Computed values

| crystal | symmetry | case | functional | remark | result |
|---|---|---|---|---|---|
| ZrTiPd2 | No. 123 | - | r²SCAN+SOC | - | atomic volume 17.0 A^3/atom |
| Ca4Al5NiO13 | No. 112 | middle pair | HSE06 | - | shortest Ni–Ni distance 4.406 Å |
| Hf4SbAsP2 | No. 187 | - | r²SCAN+SOC | doubtful: it includes the strain energy of another functional's geometry | heat of formation -1.23 eV atom⁻¹ |
| Ag7Cu | No. 123 | - | PBEsol | - | density of states within about 0.4 eV of the Fermi energy 0.278 states/eV per atom |